Computed values

LDA gives a free-standing 2D crystal of ordered VSe<sub>1.5</sub>S<sub>0.5</sub> a net magnetic moment of 0.13 μB/atom. GGA-PBEsol predicts that LaC2 [I4/mmm] (on the lattice of YC2) has a lowest optical phonon at the zone centre (negative if imaginary) of 372.5 cm⁻¹. revPBE predicts that tetragonal MnCo<sub>2</sub>Fe<sub>3</sub> [No. 123] has a net magnetic moment of 2.10 μB/atom. PET-OMAD-S (machine-learned potential) gives half-Heusler CoNbSb [No. 216] a lowest optical phonon at the zone centre (negative if imaginary) of 191.9 cm⁻¹. SevenNet-0 (machine-learned potential) gives GaAlNAs [P3m1] (+2% biaxial strain in the (0001) plane, other dimensions held) a lowest optical phonon at the zone centre (negative if imaginary) of 87.90 cm⁻¹. GGA-PBEsol predicts that rhombohedral FePO<sub>3</sub> [No. 160] (-0.5% (0001) biaxial strain) has a lattice constant a of 5.407 Å, a lattice constant c of 7.394 Å, a density of 3.588 g/cm³, a mean distance to the nearest neighbour of 1.704 Å, a shortest distance from Fe to its first shell of neighbours of 1.895 Å and a longest distance from Fe to its first shell of neighbours of 1.895 Å. SevenNet-l3i5 (machine-learned potential) gives cubic FeLaS<sub>3</sub> [No. 221] a longitudinal speed of sound in a polycrystal of 5.225 km/s, a transverse speed of sound in a polycrystal of 2.296 km/s and an elastic Debye temperature of 291.5 K. GGA-PBEsol gives trigonal CuPtCo [No. 156] (remark: not the ground state) a formation energy of 0.04 eV/atom. r²SCAN gives tetragonal SnCdSb<sub>2</sub> [No. 122] (-0.75% (001) biaxial strain) an energy relative to the unstrained cell of 0.762 meV/atom and a mean in-plane stress, positive in tension of -0.408 GPa. GGA-PBE predicts that cubic Mo<sub>2</sub>WRu [No. 225] has an elastic Debye temperature of 349.0 K. HSE06@PBE predicts that cubic Sn<sub>5</sub>HfN<sub>8</sub> [No. 216] has a theoretical smallest direct gap of 1.881 eV. MACE-MPA-0 (machine-learned potential) predicts that tetragonal WV [No. 141] has a formation energy of -0.08 eV/atom.